Simulation summary

RbKNaTiOF5 (Imm2) by r2SCAN -> mean distance from Rb to its 12 nearest neighbours 2.972 Å